Calculated properties

| crystal | space group | case | theory | mean distance to the nearest neighbour [Å] | distance between the film's outermost nuclei [Å] | shortest distance between two atoms [Å] |
|---|---|---|---|---|---|---|
| SrZnOTe(112̄0) surface | P6₃mc | 6.2 Å slab | HSE | 2.156 | 4.709 | 1.828 |
| NbAu₂Ag(110) surface | P4/mmm | 6.1 Å slab | r²SCAN | 2.799 | 4.301 | 2.668 |
| Ba₂AgCu(112̄0) surface | R3m | 6.9 Å slab | r²SCAN | 2.947 | 4.540 | 2.571 |
| ZrIrSi(100) surface | Pnma | 9.8 Å slab | r²SCAN | 2.505 | 9.385 | 2.307 |
| CsHgFCl₂(010) surface | P2₁/m | 4.5 Å slab | GGA-PBEsol | 2.393 | 3.444 | 2.262 |
| NiB4 | R-3m | (11-20) surface, 10.1 Å film | r²SCAN | 1.732 | 8.575 | 1.618 |
| Ni₄CuSe₈(001) surface | F4̄3m | 14.8 Å slab | r²SCAN | 2.356 | 12.71 | 2.319 |
| Pd₃Ni(100) surface | I4/mmm | 5.7 Å slab | GGA-PBEsol | 2.617 | 3.809 | 2.547 |